Calculated properties

Mg4Pd3 (R-3) was studied in derived from our DFT code (r²SCAN) and from the RPA on formation and cohesion (on r²SCAN's orbitals), where its absolute difference between the RPA and DFT formation energies equals 0.003 eV atom⁻¹.

Within derived from VASP (r²SCAN) and from the RPA on formation and cohesion (on r²SCAN's orbitals), CaNi₄In₆ (P-6m2, hexagonal) is found to have an absolute difference between the RPA and DFT formation energies of 0.023 eV atom⁻¹.